formula  system  method  remark  result
amorphous In-Zn oxide (In:Zn = 1:2)  In atom (bonded to 5 O; 3.09 Å from the defect) at an O vacancy with one H 4.2 Å away (charge -1; as H on metal; the missing O was bonded to 2 In and 2 Zn; the metals nearest to the vacant site are In at 1.6 Å, Zn at 2.0 Å, Zn at 2.5 Å, In at 3.1 Å and Zn at 3.3 Å)  LAK on r2SCAN geometries  such values missed their lab check, which had only other elements; a learned potential made the glass; it may ionize in a larger cell; metals trap two of the electrons, and in HSE06 such forms are almost never as stable as charge +1  quadrupole coupling C_Q of ¹¹⁵In -226 MHz
non-crystalline In–Ga–Zn oxide with [In]:[Ga]:[Zn] = 1:2:1  In atom (bonded to 5 O; to 6 O without the defect; 2.89 Å from the defect) at an O vacancy (charge 0; the missing O was bonded to 1 In and 2 Ga; nearest metals Ga at 1.5 Å, Ga at 1.8 Å, In at 2.9 Å, In at 2.9 Å and Zn at 3.2 Å)  r²SCAN  such values missed their lab check, which had only other elements; a learned potential made the glass  quadrupole coupling C_Q of ¹¹⁵In 336 MHz; field-gradient asymmetry η 0.81
amorphous In-Ga oxide (In:Ga = 2:1)  In atom (bonded to 5 O at 2.06 to 2.24 Å) (the higher in coupling of 2 such), defect-free, quenched sample 4  HSE06 on r2SCAN geometries  such values missed their lab check, which had only other elements; a learned potential made the glass  quadrupole coupling C_Q of ¹¹⁵In 348 MHz
non-crystalline In–Ga–Zn oxide with [In]:[Ga]:[Zn] = 2:1:3  In atom (bonded to 5 O; 3.76 Å from the defect) at interstitial H (charge -1; as H on metal; nearest metals Zn at 1.5 Å, Zn at 1.8 Å, Zn at 1.9 Å, Zn at 2.9 Å and Zn at 3.4 Å)  r²SCAN  such values missed their lab check, which had only other elements; a learned potential made the glass; usually not the lowest form at this charge; includes a lasting rearrangement of the glass; the sign means little, as η is near 1  quadrupole coupling C_Q of ¹¹⁵In 297 MHz; field-gradient asymmetry η 1